Calculated properties

Q: What does PET-OMat-S (machine-learned potential) give for BaY$_{3}$Al$_{8}$ (P3m1, No. 156)?
A: The Hill-averaged shear modulus G$_{H}$ is 49.02 GPa, the Young's modulus (Voigt–Reuss–Hill average) is 117.6 GPa, the elastic stiffness constant C$_{11}$ is 136.9 GPa, the elastic stiffness constant C$_{12}$ is 31.98 GPa, the elastic stiffness constant C$_{13}$ is 35.33 GPa and the elastic stiffness constant C$_{33}$ is 109.9 GPa.

Task: estimate the HSEsol result for Pt$_{2}$Cu$_{3}$Ni$_{3}$ (Fmmm, No. 69) (remark: doubtful).
Answer: Hill-averaged shear modulus G$_{H}$ 60.41 GPa, Young's modulus (Voigt–Reuss–Hill average) 163.5 GPa, E$_{mix}$ (ref. PtNi$_{3}$ and PtCu$_{3}$, both Pm$\bar{3}$m) 10.94 meV atom⁻¹, Poisson's ratio ν$_{H}$ in the Hill approximation 0.353, aggregate compressional wave velocity V$_{P}$ 4.580 km s⁻¹ and S-wave velocity of the polycrystalline material 2.182 km s⁻¹

Task: estimate the HISS result for LaAlSeS (Pm).
Answer: Hill-averaged shear modulus G$_{H}$ 41.15 GPa, Young's modulus (Voigt–Reuss–Hill average) 98.97 GPa, largest normal-mode wavenumber at the simulation cell's Brillouin-zone center 417.6 1/cm, Poisson's ratio ν$_{H}$ in the Hill approximation 0.202, aggregate compressional wave velocity V$_{P}$ 4.719 km s⁻¹ and S-wave velocity of the polycrystalline material 2.882 km s⁻¹

Q: What does MACE-MPA-0 (machine-learned potential) give for Al$_{5}$P$_{4}$Sb (Cm, No. 8)?
A: The Hill-averaged shear modulus G$_{H}$ is 40.23 GPa, the Young's modulus (Voigt–Reuss–Hill average) is 104.5 GPa, the Poisson's ratio ν$_{H}$ in the Hill approximation is 0.299, the Vickers hardness predicted by an empirical model is 6.075 GPa, the aggregate compressional wave velocity V$_{P}$ is 7.018 km s⁻¹ and the S-wave velocity of the polycrystalline material is 3.756 km s⁻¹.

Task: estimate the PET-MAD-S 1.6 (machine-learned potential) result for TaNb2 (Cmcm).
Answer: Hill-averaged shear modulus G$_{H}$ 20.28 GPa, Young's modulus (Voigt–Reuss–Hill average) 57.43 GPa, Poisson's ratio ν$_{H}$ in the Hill approximation 0.416, aggregate compressional wave velocity V$_{P}$ 3.558 km s⁻¹, S-wave velocity of the polycrystalline material 1.349 km s⁻¹ and Debye temperature derived from elastic moduli 173.2 K

Task: estimate the rVV10 result for Sn$_{2}$GeSe$_{6}$ (R$\bar{3}$, No. 148).
Answer: Hill-averaged shear modulus G$_{H}$ 15.01 GPa, Young's modulus (Voigt–Reuss–Hill average) 39.44 GPa, elastic stiffness constant C$_{11}$ 93.14 GPa, elastic stiffness constant C$_{12}$ 31.26 GPa, elastic stiffness constant C$_{13}$ 23.13 GPa and elastic stiffness constant C$_{33}$ 30.44 GPa

Task: estimate the PET-OMat-S (machine-learned potential) result for Ta$_{3}$PdZn$_{2}$ (P4/mmm, No. 123).
Answer: Hill-averaged shear modulus G$_{H}$ 72.64 GPa, Young's modulus (Voigt–Reuss–Hill average) 190.1 GPa, elastic stiffness constant C$_{11}$ 278.6 GPa, elastic stiffness constant C$_{12}$ 105.0 GPa, elastic stiffness constant C$_{13}$ 123.8 GPa and elastic stiffness constant C$_{33}$ 231.4 GPa

Task: estimate the rVV10 result for CoRh$_{3}$O$_{8}$ (R$\bar{3}$m, No. 166) (remark: doubtful).
Answer: Hill-averaged shear modulus G$_{H}$ 33.09 GPa, Young's modulus (Voigt–Reuss–Hill average) 87.32 GPa, elastic stiffness constant C$_{11}$ 294.1 GPa, elastic stiffness constant C$_{12}$ 105.5 GPa, elastic stiffness constant C$_{13}$ 31.23 GPa and elastic stiffness constant C$_{33}$ 55.30 GPa

Q: What does PET-OMat-S (machine-learned potential) give for NbMoPt$_{6}$ (P$\bar{6}$m2, No. 187)?
A: The Hill-averaged shear modulus G$_{H}$ is 91.23 GPa, the Young's modulus (Voigt–Reuss–Hill average) is 243.5 GPa, the largest normal-mode wavenumber at the simulation cell's Brillouin-zone center is 184.7 1/cm, the E$_{mix}$ (ref. MoPt$_{3}$ and NbPt$_{3}$, both P63/mmc) is 3.547 meV atom⁻¹, the Poisson's ratio ν$_{H}$ in the Hill approximation is 0.334 and the aggregate compressional wave velocity V$_{P}$ is 4.523 km s⁻¹.

Q: What does PET-OMAD-S (machine-learned potential) give for Li$_{4}$OI$_{2}$ (I4/mmm, No. 139)?
A: The Hill-averaged shear modulus G$_{H}$ is 23.87 GPa, the Young's modulus (Voigt–Reuss–Hill average) is 55.58 GPa, the elastic stiffness constant C$_{11}$ is 52.37 GPa, the elastic stiffness constant C$_{12}$ is 21.25 GPa, the elastic stiffness constant C$_{13}$ is 16.09 GPa and the elastic stiffness constant C$_{33}$ is 40.10 GPa.

Task: estimate the GGA-PBEsol result for RbZnP (P4/nmm).
Answer: Hill-averaged shear modulus G$_{H}$ 16.71 GPa, Young's modulus (Voigt–Reuss–Hill average) 40.43 GPa, elastic stiffness constant C$_{11}$ 74.62 GPa, elastic stiffness constant C$_{12}$ 15.02 GPa, elastic stiffness constant C$_{13}$ 12.02 GPa and elastic stiffness constant C$_{33}$ 20.69 GPa

Q: What does PET-MAD-S 1.6 (machine-learned potential) give for Mg2Se3S (Pm) (remark: doubtful: the cell is unstable against strain in DFT)?
A: The Hill-averaged shear modulus G$_{H}$ is 14.40 GPa, the Young's modulus (Voigt–Reuss–Hill average) is 39.71 GPa, the Poisson's ratio ν$_{H}$ in the Hill approximation is 0.379, the aggregate compressional wave velocity V$_{P}$ is 4.441 km s⁻¹, the S-wave velocity of the polycrystalline material is 1.964 km s⁻¹ and the Debye temperature derived from elastic moduli is 230.3 K.